cubic CdZnIn4O8 [F-43m] by DFT (LDA) => electron band mass 0.17 m₀